Simulation summary

r2SCAN predicts that WRhNi2 (I4/mmm) (-0.5% biaxial strain in the (100) plane) (remark: doubtful: the average over energy may be far from the value at the Fermi level itself, and can even change the other way) has a DOS within ~0.2 eV of EF of 0.664 states/eV per atom. PBEsol predicts that CdIn5Pd2 (Amm2, #38) has a DOS within ~0.2 eV of EF of 0.325 states/eV per atom. r2SCAN predicts that GdGe2Zn2 (I4/mmm, #139) has a DOS within ~0.2 eV of EF of 0.304 states/eV per atom, a spin polarization near the Fermi level of -4.38 % and a maximum atom-resolved spin moment of 6.818 μ_B. WC predicts that NaCl-type HgTe (under 3 GPa) has a DOS within ~0.2 eV of EF of 0.525 states/eV per atom and an average Fermi velocity of 9.049 10⁵ m/s. optB88-vdW predicts that Cu2GaGe3Sr2 (Amm2, #38) has a DOS within ~0.2 eV of EF of 0.456 states/eV per atom. r2SCAN+SOC predicts that Nb5Pb (Cmmm) has a DOS within ~0.2 eV of EF of 0.782 states/eV per atom. r2SCAN gives CuNiW (Cmmm, #65) a DOS within ~0.2 eV of EF of 0.847 states/eV per atom. PBEsol+D3(BJ) predicts that SrCu4Ge3 (P4/mmm) has a DOS within ~0.2 eV of EF of 0.402 states/eV per atom. r2SCAN gives C4HfNbSi2 (P3m1, #156) a DOS within ~0.2 eV of EF of 0.357 states/eV per atom. SOGGA gives ordered Ba0.5Ca0.5Ta0.5Nb0.5O3 (F-43m, #216) (+3% strain along the [001] axis, no transverse cell relaxation) a DOS within ~0.2 eV of EF of 0.258 states/eV per atom, a strain energy of 12.23 meV/atom and a uniaxial stress (tension positive) of 9.852 GPa. PBEsol predicts that NbNi8 (I4/mmm, #139) has a DOS within ~0.2 eV of EF of 1.264 states/eV per atom, a spin polarization near the Fermi level of -25.11 % and a maximum atom-resolved spin moment of 0.170 μ_B. PBEsol predicts that BiTi7 (I4/mmm, #139) (ε_biax = +3% in the (110) plane) (remark: doubtful: the average over energy may be far from the value at the Fermi level itself, and can even change the other way) has a DOS within ~0.2 eV of EF of 1.350 states/eV per atom. HSEsol gives Yb2NiPdSb2 (P-4m2) (remark: doubtful: the run may have ended in a false, metastable or unconverged electronic or spin state) a DOS within ~0.2 eV of EF of 0.597 states/eV per atom, a spin polarization near the Fermi level of -9.61 % and a maximum atom-resolved spin moment of 0.131 μ_B. r2SCAN gives Ti3CoPt2Si3 (P3m1) (-1% biaxial strain in the (0001) plane) a DOS within ~0.2 eV of EF of 0.503 states/eV per atom, a strain energy of 2.304 meV/atom and a mean in-plane normal stress in the tension-positive convention of -2.159 GPa. PBEsol predicts that Ba3SrAu2O (C2/m) (remark: doubtful: it relaxed to a cell whose proportions differ from the given one's by over 8%) has a DOS within ~0.2 eV of EF of 0.745 states/eV per atom. r2SCAN gives CuV4 (Fmmm, #69) (under 12 GPa) a DOS within ~0.2 eV of EF of 1.009 states/eV per atom, an arithmetic mean of the Voigt and Reuss shear moduli of 63.83 GPa, an E_VRH of 175.5 GPa, a ν_VRH of 0.375, a speed of sound (longitudinal, polycrystalline) of 6.604 km s⁻¹ and a vt (polycrystal) of 2.954 km s⁻¹. SOGGA predicts that Pb2ZnSnTe4 (P4/mmm) (at 0.5 GPa) has a DOS within ~0.2 eV of EF of 0.225 states/eV per atom. SCAN gives MoS2Se2Ta (P-6m2, #187) a DOS within ~0.2 eV of EF of 0.475 states/eV per atom. r2SCAN predicts that Mn2CoPt2Cu3 (Amm2) has a DOS within ~0.2 eV of EF of 0.369 states/eV per atom, a spin polarization near the Fermi level of -28.17 % and a maximum atom-resolved spin moment of 3.988 μ_B. AM05 gives W7Ni (Im-3m) a DOS within ~0.2 eV of EF of 0.691 states/eV per atom. MS-PBEl predicts that Ag4As2Hg (R-3m, #166) has a DOS within ~0.2 eV of EF of 0.350 states/eV per atom. PBEsol+SOC gives CoLaPb (P4/nmm, #129) a DOS within ~0.2 eV of EF of 1.003 states/eV per atom, a maximum atom-resolved spin moment of 0.882 μ_B and a magnitude of the largest atomic orbital magnetic moment of 0.090 μ_B. LDA predicts that YNi2Mg3 (P6/mmm) has a DOS within ~0.2 eV of EF of 0.608 states/eV per atom. PBEsol gives Mg2RhIn (Cmcm) a DOS within ~0.2 eV of EF of 0.432 states/eV per atom. PBEsol predicts that Cu7Ni2 (Immm, #71) (lattice parameters set to Ag2Cu7 values) has a DOS within ~0.2 eV of EF of 0.731 states/eV per atom, a spin polarization near the Fermi level of -43.39 % and a maximum atom-resolved spin moment of 0.400 μ_B. LDA gives SeSnTe (P3m1, #156) (lattice parameters set to PtSeTe values) a DOS within ~0.2 eV of EF of 0.402 states/eV per atom and an average Fermi velocity of 9.687 10⁵ m/s. WC gives CuNiSr2 (P63/mmc, #194) a DOS within ~0.2 eV of EF of 0.708 states/eV per atom. PBEsol gives NiPdPt2Zr4 (Pm, #6) (ε_biax = +1.6% in the (001) plane, all other strains zero) a DOS within ~0.2 eV of EF of 0.803 states/eV per atom, a strain energy of 10.66 meV/atom and a mean in-plane normal stress in the tension-positive convention of 5.691 GPa. rVV10 gives S6SnTaTi (P3m1, #156) a DOS within ~0.2 eV of EF of 0.339 states/eV per atom. r2SCAN gives Al4NiRu3 (Cmmm, #65) (uniaxially strained by -0.8% along [001]) a DOS within ~0.2 eV of EF of 0.486 states/eV per atom, a strain energy of 0.745 meV/atom and a uniaxial stress (tension positive) of -2.184 GPa. SCAN predicts that N2SeSn2 (P63/mmc, #194) has a DOS within ~0.2 eV of EF of 0.118 states/eV per atom. PBEsol gives CoMn2Pd3Pt2 (Amm2, #38) a DOS within ~0.2 eV of EF of 1.084 states/eV per atom, a spin polarization near the Fermi level of -8.21 % and a maximum atom-resolved spin moment of 3.624 μ_B.